Calculated properties

* amorphous HfO2 with 6.7 OH per nm², reaction Hf(NMe2)4 → HfC8H24N4(H)* (in which the surface's O-H bond parts, with what it took from the surface in brackets; Hf(NMe2)4 = tetrakis(dimethylamido)hafnium) at a full inhibitor layer of (dimethylamino)dimethyl(3,3,3-trifluoropropyl)silane (bound by SiMe2(C2H4CF3)(NMe2) + H* → SiC5H10F3* + C2H7N; 1.7 per nm²), 1.19 nm² cell: optB88-vdW//r2SCAN+rVV10 (remark: not checked against measurements; a product has no bond to the surface, and might desorb; one patch of a glass that a learned potential made) final-state energy with products adsorbed, relative to reactants at infinite separation -0.56 eV
* bare (110) face of tungsten, reaction Mo(cht)(CO)3 → Mo(cht)(CO)2* + CO* (Mo(cht)(CO)3 = tricarbonyl(cycloheptatriene)molybdenum) at a full inhibitor layer of 3-hexyne (bound by hexyne → C6H9* + ½ H2; 3.4 per nm²), less one molecule per cell,, 1.48 nm² cell, gas at 10 Pa: transition-state theory on rev-vdW-DF2//r2SCAN+rVV10 (remark: not checked against measurements; a spectator ligand has slipped on or left its metal; from a constrained structure, not a true saddle; the rate leaves out the wait in a deeper state, so may be far too fast; the top may be a constrained point on the way into the layer; with estimated vibrations) log10 of the backward rate constant (s⁻¹) at 250 °C -8.1
* clean TiN(100) surface, reaction [C4H9S]* + Ru(acac)2(CO)2 → [C4H9S]Ru(acac)2(CO)* + CO (Ru(acac)2(CO)2 = bis(acetylacetonato)dicarbonylruthenium) at a full inhibitor layer of butanethiol (bound by BuSH → C4H9S* + ½ H2; 5.6 per nm²), less one molecule per cell,, 1.78 nm² cell, gas at 10 Pa: transition-state theory on rev-vdW-DF2//r2SCAN+rVV10 (remark: not checked against measurements; a higher saddle may lie on the way; a structure isn't fully relaxed; from a constrained structure, not a true saddle; its electronic state is in doubt; the products lie above the transition state; the reference layer relaxed to a lower form; with estimated vibrations) Arrhenius activation energy of the reaction from the adsorbed state at 250 °C 3.35 eV, log10 of the first-order rate constant for reaction of the adsorbed species, in s⁻¹, at 250 °C -22.5
* a-SiO₂ slab with 4.1 surface OH per nm², reaction O-[C3H9Si]* + Ta(NtBu)(NMe2)3 → O-Ta(NtBu)(NMe2)2* + [C3H9Si]NMe2 (Ta(NtBu)(NMe2)3 = (tert-butylimido)tris(dimethylamido)tantalum) at a full inhibitor layer of (dimethylamino)trimethylsilane (bound by SiMe3(NMe2) + H* → SiC3H9* + C2H7N; 2.8 per nm²), 1.45 nm² cell, gas at 10 Pa: transition-state theory on ωB97M-V//r2SCAN+rVV10 (remark: not checked against measurements; from a constrained structure, not a true saddle; one patch of a glass that a learned potential made; the slab has a lower form; with estimated vibrations) log10 of the first-order rate constant for reaction of the adsorbed species, in s⁻¹, at 250 °C -13.0
* bare (111) face of copper, reaction [C6H5N]H* + AlH3(NMe3) → [C6H5N]AlH2(NMe3)* + H2 (AlH3(NMe3) = trihydrido(trimethylamine)aluminium) at a full inhibitor layer of aniline (bound by aniline → C6H6N* + ½ H2; 5.4 per nm²), 1.48 nm² cell: optB88-vdW//r2SCAN+rVV10 (remark: not checked against measurements; from a constrained structure, not a true saddle) apparent activation energy relative to the separated reactants 4.13 eV, E_TS − E_IS, with the adsorbed state as initial state (IS) 4.57 eV
* bare (0001) face of ruthenium, bis(ethylcyclopentadienyl)ruthenium adsorbed on a full inhibitor layer of (dimethylamino)dimethyl(octyl)silane (bound by SiMe2(nOct)(NMe2) → SiC12H28N* + ½ H2; 1.9 per nm²), 1.57 nm² cell: transition-state theory on r2SCAN+rVV10 (remark: not checked against measurements; the inhibitors move aside, over an unknown barrier; with estimated vibrations) Arrhenius desorption activation energy of the intact molecule at 250 °C 0.94 eV, log10 of the desorption prefactor of the molecularly adsorbed species in s⁻¹ at 250 °C 18.2, log10 of the rate coefficient for molecular desorption in s⁻¹ at 150 °C 7.1, log10 of the rate coefficient for molecular desorption in s⁻¹ at 250 °C 9.2, log10 of the rate coefficient for molecular desorption in s⁻¹ at 350 °C 10.7